C₂Ge₂PbSi₃ (space group P3m1) / GFN1-xTB (tight binding) / minimum optical phonon frequency ω_min at the Γ point (imaginary modes negative): 31.66 cm-1
AgCs₂F₆Y (space group Fm3̄m), +1.5% biaxial strain parallel to (110) / r2SCAN / minimum optical phonon frequency ω_min at the Γ point (imaginary modes negative): 35.48 cm-1 / average high-frequency dielectric constant: 2.380 / direction-averaged n(0): 1.543
OsPt₂ (space group Immm) / PET-OMat-S (machine-learned potential) / minimum optical phonon frequency ω_min at the Γ point (imaginary modes negative): 99.95 cm-1
Al₂SSe (space group P6̄m2) / PET-OMat-S+D3(BJ) (machine-learned potential) / minimum optical phonon frequency ω_min at the Γ point (imaginary modes negative): 27.30 cm-1
Zn6SSe2Te3 (space group P3m1) / Stillinger-Weber (force field) / minimum optical phonon frequency ω_min at the Γ point (imaginary modes negative): 34.93 cm-1
HfO₈Si₂Zr (space group I4̄m2), under uniaxial strain of +2.4% in the [100] direction, other dimensions fixed / PBE / minimum optical phonon frequency ω_min at the Γ point (imaginary modes negative): 155.4 cm-1 / average high-frequency dielectric constant: 4.049 / direction-averaged n(0): 2.012
MoReS₈W₂ (space group Pmm2) / GFN1-xTB (tight binding) (remark: doubtful: it relaxed to a cell whose proportions differ from the given one's by over 8%) / minimum optical phonon frequency ω_min at the Γ point (imaginary modes negative): 20.79 cm-1
As₂Ga₃Sb (space group P3m1) / LDA / minimum optical phonon frequency ω_min at the Γ point (imaginary modes negative): 44.90 cm-1
CoF₄Mg (space group Cmmm) / PET-OMat-S (machine-learned potential) / minimum optical phonon frequency ω_min at the Γ point (imaginary modes negative): 38.96 cm-1
AlInN₂ (space group Pmc2₁), +2.4% biaxial strain parallel to (001) / PET-OMat-S (machine-learned potential) / minimum optical phonon frequency ω_min at the Γ point (imaginary modes negative): 95.64 cm-1
cubic perovskite BaMoO3 (space group Pm-3m) / r2SCAN / minimum optical phonon frequency ω_min at the Γ point (imaginary modes negative): 144.4 cm-1
O₄VW (space group Pnc2) / SevenNet-0 (machine-learned potential) / minimum optical phonon frequency ω_min at the Γ point (imaginary modes negative): 76.53 cm-1
Cl₆KNb (space group F4̄3m), +2.4% biaxial strain parallel to (001) / SevenNet-l3i5+D3(BJ) (machine-learned potential) / minimum optical phonon frequency ω_min at the Γ point (imaginary modes negative): -28.97 cm-1
Si-III, +2% biaxial (001) strain at constant perpendicular cell length / SCC-DFTB (tight binding) / minimum optical phonon frequency ω_min at the Γ point (imaginary modes negative): 174.1 cm-1
AlN₂Sc (space group P4/mmm) / SevenNet-0 (machine-learned potential) / minimum optical phonon frequency ω_min at the Γ point (imaginary modes negative): -172.6 cm-1
HfSSe₃Sn, 2D sheet / PET-OMat-S+D3(BJ) (machine-learned potential) / minimum optical phonon frequency ω_min at the Γ point (imaginary modes negative): 38.91 cm-1